Computed values

When a surface Hf atom (bonded to 6 O, and to O of the adsorbate; 1.9 Å below the adsorbate-free surface's top heavy atom) beside the adsorbed product of the step O-H* + Ti(OiPr)4 → O-Ti(OiPr)3* + iPrOH on hydroxylated m-HfO2(-111) with 2.3 terminal OH, 2.3 bridging OH and 2.3 H2O per nm² (coverage 0.76 per nm²) is calculated with PBEsol ΔSCF on r²SCAN+rVV10 geometries (remark: its lab check passed, but had no case like this; the product may have lower forms; less sure for a transition metal in a compound), the Hf 4f7/2 binding energy shift relative to the substrate peak is 0.06 eV.